Computed values

| Crystal | Case | Method | Remark | Mo 3d5/2 core-level binding energy relative to EF (calibrated against one experimental peak) [eV] | XPS chemical shift of Mo 3d5/2 from the substrate component [eV] |
|---|---|---|---|---|---|
| adsorbate-free Mo (110) facet | surface Mo atom (bonded to 10 Mo, and to Cl and Al of the adsorbate; 0.1 Å above the adsorbate-free surface's top heavy atom) beside intact adsorbed AlCl3, coverage = 0.89/nm2 | RPBE ΔSCF on r²SCAN+rVV10 geometries | its lab check passed, but had no case like this; at best metastable, as a reacted form is lower | 227.87 | -0.03 |